r2SCAN meta-GGA gives an interstitial H atom at the Σ5 (310)[001] symmetric tilt boundary of fluorite-structured CoSi2 (energetically preferred interstitial position, 0.89 nm² of boundary area per solute atom) (remark: not checked against measurements) an energy change on segregation from an interstitial site in bulk CoSi2 (negative if energetically favourable) of -0.84 eV.
RPBE gives interstitial H at the Si-terminated CoSi2(111)/Ru(0001) coincidence interface (area per solute 0.86 nm², surface cell ratio 7:13, relative rotation 5.2°, residual Ru strain 2% / 2%) (remark: not checked against measurements; an idealized interface, with no sites tried inside the Ru) a minimum segregation energy over all sites, referenced to an interstitial site in bulk CoSi2 (negative = attractive) of -0.85 eV.
RPBE+D4 gives interstitial O at the coincidence interface of Si-terminated CoSi2(111) with two sheets of graphene (1 solute per 1.10 nm², 3:7 surface-cell coincidence, twist 10.9°, graphene strain 0.1% and 0.1%) (remark: not checked against measurements; an idealized interface, with no sites tried inside the graphene) a minimum segregation energy over all sites, referenced to an interstitial site in bulk CoSi2 (negative = attractive) of -1.86 eV.
DFT (PBEsol) gives interstitial H at the Si-terminated CoSi2(111)/Ti(0001) coincidence interface (area per solute 0.86 nm², surface cell ratio 7:12, relative rotation 10.9°, residual Ti strain -2.2% / -2.2%) (remark: not checked against measurements; an idealized interface, with no sites tried inside the Ti; the partner has distorted; the interface was relaxed in a higher electronic state) a minimum segregation energy over all sites, referenced to an interstitial site in bulk CoSi2 (negative = attractive) of -1.64 eV.
r2SCAN meta-GGA predicts that an interstitial N atom at the commensurate interface between the Si-terminated (111) surfaces of CoSi2 and 3C-SiC (solute coverage 1 atom per 1.10 nm², 9:13 coincidence cell, 13.9° rotation, SiC strained 1.5% and 1.5%) (remark: not checked against measurements; an idealized interface, with no sites tried inside the SiC) has a minimum segregation energy over all sites, referenced to an interstitial site in bulk CoSi2 (negative = attractive) of -2.27 eV.
r2SCAN meta-GGA gives interstitial O at the coincidence interface of Si-terminated CoSi2(111) with bcc Ta(110) (minimum-energy interstitial site, Γ = 1/(1.22 nm²), surface cells 5:8, twist θ = 24.7°, strain ε(Ta) = 0.5% and -1.5%) (remark: not checked against measurements; an idealized interface, with no sites tried inside the Ta) an energy change on segregation from an interstitial site in bulk CoSi2 (negative if energetically favourable) of -2.86 eV.
r2SCAN meta-GGA predicts that interstitial H at the coincidence interface of Si-terminated CoSi2(111) with β-Si3N4(0001) (solute coverage 1 atom per 0.49 nm², 4:1 coincidence cell, 0° rotation, Si3N4 strained -1.2% and -1.2%) (remark: not checked against measurements; an idealized interface, with no sites tried inside the Si3N4) has a minimum segregation energy over all sites, referenced to an interstitial site in bulk CoSi2 (negative = attractive) of -1.54 eV.
r2SCAN meta-GGA predicts that N interstitial at the coincidence-site interface between Si-terminated CoSi2(111) and Ta-terminated WC-type TaN(0001) (solute coverage 1 atom per 0.86 nm², 7:12 coincidence cell, 10.9° rotation, TaN strained -2.2% and -2.2%) (remark: not checked against measurements; an idealized interface, with no sites tried inside the TaN) has a minimum segregation energy over all sites, referenced to an interstitial site in bulk CoSi2 (negative = attractive) of -2.54 eV.
RPBE gives interstitial N at the coincidence interface of Si-terminated CoSi2(111) with N-terminated wurtzite AlN(000-1) (one solute atom per 1.10 nm², matched at 9:13 surface cells, rotated by 13.9°, AlN strained by 0.7% and 0.7%) (remark: not checked against measurements; an idealized interface, with no sites tried inside the AlN) a minimum segregation energy over all sites, referenced to an interstitial site in bulk CoSi2 (negative = attractive) of -1.99 eV.